At the DFT-LDA level, wurtzite aluminum arsenide (P6_3mc, no. 186) (biaxial ε∥ = +3%, (0001) plane) shows a strain normal to the (0001) plane of -1.399 %. According to PBE+D3(BJ), trigonal In4Te2SeS (P3m1, no. 156) (biaxial ε∥ = -1%, (0001) plane) has a strain normal to the (0001) plane of 0.731 %.